crystal; symmetry; case; method; remark; V/N [Å^3/atom]
CaZnOS; P63mc; -; LDA; -; 16
LiScPtSi; F-43m; +1% biaxial strain in the (001) plane; WC; -; 15
Si4Ti2VW; Pmm2, orthorhombic; -; PBEsol; -; 14
Co2FeSn3; Cmmm, orthorhombic; -; r2SCAN; "not the ground state; doubtful: it relaxed to a cell whose proportions differ from the given one's by over 8%"; 17
AlIn2As3; P6322; -; PET-OMAD-S (machine-learned potential); -; 22
Sc2Ru3Ga; Cmmm; -; OFR2; -; 15
MgSe5Zn4; R3m, rhombohedral; -; PET-OMAD-S+D3(BJ) (machine-learned potential); -; 22
CrNi2; Cmcm, orthorhombic; -; PBEsol; -; 11